{"compound": "ZrW2VSi4", "space_group": "Pmm2, no. 25", "system": "at 4 GPa", "method": "LDA", "volume [Å³/atom]": 14}